1. CaCo₂Si₂ (I4/mmm, no. 139): r2SCAN meta-GGA density 4.81 g/cm³, energy above competing phases -48 meV/atom, cohesive energy 4.72 eV/atom, states at Fermi level 0.32 per eV per atom